An In atom (neighbours O at 2.09, 2.20, 2.24, 2.27 and 2.31 Å; nearest metal Zn at 2.96 Å; 1.83 Å from the defect) at an O vacancy holding one H (charge 0; as H on metal; the missing O was bonded to 2 In, 1 Ga and 1 Zn; nearest metals In at 1.7 Å, In at 1.8 Å, Ga at 2.5 Å, Zn at 2.6 Å and Zn at 3.2 Å) in amorphous oxide with a metal composition of In:Ga:Zn = 2:1:3 was studied in r2SCAN (remark: a learned potential made the glass; this form is never the stable one in HSE06), where its local s spin magnetization inside the PAW sphere equals 0.048 electrons, its atomic p spin population (PAW sphere) equals 0.047 electrons and its d-projected spin population within the atomic PAW sphere equals 0.017 electrons.
An O atom (neighbours Ga at 1.85 Å (which has 4 O), Ga at 1.88 Å (4 O), Ga at 1.92 Å (4 O); 3.63 Å from the defect) at an O vacancy holding one H (charge 0; as H on metal; the missing O was bonded to 3 Ga; nearest metals Ga at 1.7 Å, Ga at 1.9 Å, Ga at 2.1 Å, Ga at 2.8 Å and Ga at 3.1 Å) in amorphous Ga2O3 was studied in r2SCAN (remark: a learned potential made the glass; this form is never the stable one in HSE06), where its local s spin magnetization inside the PAW sphere equals 0.012 electrons and its atomic p spin population (PAW sphere) equals 0.052 electrons.
Within HSE06 on r2SCAN geometries, an In atom (neighbours O at 2.13, 2.13, 2.14, 2.27 and 2.29 Å; nearest metal In at 2.98 Å; 2.21 Å from the defect) at an O vacancy (charge +1; the missing O was bonded to 2 In and 2 Zn; nearest metals In at 2.0 Å, Zn at 2.1 Å, In at 2.2 Å, Zn at 2.9 Å and Zn at 3.5 Å) in amorphous In-Zn oxide (In:Zn = 1:2) (remark: a learned potential made the glass; it may ionize in a larger cell; this form is never the stable one in HSE06) is found to have a local s spin magnetization inside the PAW sphere of 0.037 electrons, an atomic p spin population (PAW sphere) of 0.023 electrons and a d-projected spin population within the atomic PAW sphere of 0.007 electrons.
An In atom (neighbours O at 2.09, 2.09, 2.11, 2.24, 2.30 and 2.51 Å; nearest metal Zn at 3.23 Å; 2.45 Å from the defect) at interstitial H (charge 0; as H on metal; nearest metals Zn at 1.7 Å, In at 2.5 Å, In at 2.7 Å, Zn at 2.9 Å and In at 3.1 Å) in amorphous oxide with a metal composition of In:Ga:Zn = 4:1:1 was studied in HSE06 on r2SCAN geometries (remark: a learned potential made the glass; the structure isn't a minimum in HSE06; this form is never the stable one in HSE06), where its local s spin magnetization inside the PAW sphere equals -0.004 electrons, its atomic p spin population (PAW sphere) equals -0.004 electrons and its d-projected spin population within the atomic PAW sphere equals 0.001 electrons.